{"compound": "amorphous ternary oxide containing indium and zinc in a mole ratio of 5 to 1", "system": "102 O atoms, melt-quench model no. 4, without defects", "method": "r2SCAN meta-GGA", "remark": "not checked against measurements; a learned potential made the glass", "site-to-site standard deviation of the initial-state oxygen 1s core-level shift [eV]": 0.32, "minimum initial-state ΔBE(O 1s) referenced to the average BE [eV]": -0.75, "largest upward shift of the O 1s core-level binding energy from its site-averaged value (initial-state model) [eV]": 0.88}
{"compound": "amorphous ternary oxide containing indium and gallium in a mole ratio of 2 to 1", "system": "108 O atoms, melt-quench model no. 8, without defects", "method": "r2SCAN meta-GGA", "remark": "not checked against measurements; a learned potential made the glass", "site-to-site standard deviation of the initial-state oxygen 1s core-level shift [eV]": 0.32, "minimum initial-state ΔBE(O 1s) referenced to the average BE [eV]": -0.76, "largest upward shift of the O 1s core-level binding energy from its site-averaged value (initial-state model) [eV]": 0.80}
{"compound": "amorphous multicomponent oxide with In, Ga and Zn cations in a mole ratio of 1:4:1", "system": "102 O atoms, melt-quench model no. 8, without defects", "method": "r2SCAN meta-GGA", "remark": "not checked against measurements; a learned potential made the glass", "site-to-site standard deviation of the initial-state oxygen 1s core-level shift [eV]": 0.35, "minimum initial-state ΔBE(O 1s) referenced to the average BE [eV]": -0.81, "largest upward shift of the O 1s core-level binding energy from its site-averaged value (initial-state model) [eV]": 0.79}
{"compound": "amorphous ternary oxide containing indium and gallium in a mole ratio of 1 to 1", "system": "108 O atoms, melt-quench model no. 6, without defects", "method": "r2SCAN meta-GGA", "remark": "not checked against measurements; a learned potential made the glass", "site-to-site standard deviation of the initial-state oxygen 1s core-level shift [eV]": 0.34, "minimum initial-state ΔBE(O 1s) referenced to the average BE [eV]": -0.80, "largest upward shift of the O 1s core-level binding energy from its site-averaged value (initial-state model) [eV]": 1.14}